Calculated properties

At the DFT-r2SCAN level, La₂Ni₃Pd₂Au₂ (Fmm2, No. 42) shows an average distance from Au to its 11 nearest neighbors of 2.924 angstrom.